Calculated properties

With r²SCAN, we obtain for C-type O9P3Rh an electron density of states mass of 8.2 m_e, an effective density of conduction states at 300 K of 5.9e+20 per cm³, a distance to the next conduction band of 0.00 eV, a hole mass of 8.1 m_e, a hole density of states mass of 9.1 m_e and an effective density of valence states at 300 K of 6.9e+20 per cm³. Calculations on AlBrHgSe (P3m1) with r2SCAN+rVV10 yield an electron density of states mass of 0.80 m_e, an effective density of conduction states at 300 K of 1.8e+19 per cm³, a distance to the next conduction band of 0.41 eV, a hole mass of 0.77 m_e, a hole density of states mass of 1.2 m_e and an effective density of valence states at 300 K of 3.4e+19 per cm³. With r2SCAN+rVV10, we obtain for C12H16Cu3N16O2 (C2/m) an electron density of states mass of 17 m_e, an effective density of conduction states at 300 K of 1.7e+21 per cm³, a distance to the next conduction band of its spin of 2.08 eV, a hole mass of 29 m_e, a hole density of states mass of 20 m_e and an effective density of valence states at 300 K of 2.3e+21 per cm³. With r2SCAN+rVV10, we obtain for Cl6PuRb2 (P6_3mc) an electron density of states mass of 11 m_e, an effective density of conduction states at 300 K of 8.8e+20 per cm³, a distance to the next conduction band of its spin of 0.00 eV, a distance to the conduction bottom of the other spin of 1.06 eV, a hole mass of 5.0 m_e and a hole density of states mass of 7.9 m_e. Calculations on Ge2O8PaRb3 (P-3m1) with r²SCAN yield an electron density of states mass of 30 m_e, an effective density of conduction states at 300 K of 4.1e+21 per cm³, a distance to the next conduction band of 0.44 eV, a hole mass of 6.0 m_e, a hole density of states mass of 11 m_e and an effective density of valence states at 300 K of 9.7e+20 per cm³. Calculations on N3ScW (P2_1/m) with r²SCAN yield an electron density of states mass of 0.61 m_e, an effective density of conduction states at 300 K of 1.2e+19 per cm³, a distance to the next conduction band of 0.57 eV, a hole mass of 0.77 m_e, a hole density of states mass of 1.2 m_e and an effective density of valence states at 300 K of 3.2e+19 per cm³. Calculations on Cs2B12I12 (R-3) with r2SCAN+rVV10 yield an electron density of states mass of 1.0 m_e, an effective density of conduction states at 300 K of 2.7e+19 per cm³, a distance to the next conduction band of 0.46 eV, a hole mass of 5.3 m_e, a hole density of states mass of 7.6 m_e and an effective density of valence states at 300 K of 5.3e+20 per cm³. Calculations on NaO10Te4Y (P4_2/nbc) with r²SCAN yield an electron density of states mass of 0.75 m_e, an effective density of conduction states at 300 K of 1.6e+19 per cm³, a distance to the next conduction band of 0.33 eV, a hole mass of 8.5 m_e, a hole density of states mass of 9.0 m_e and an effective density of valence states at 300 K of 6.8e+20 per cm³.